Calculated properties

* tetragonal ZrIr₅Al₄ (space group P4/mmm, no. 123): r2SCAN Re εr at 633 nm wavelength 4.8, Im(ε) at 633 nm 19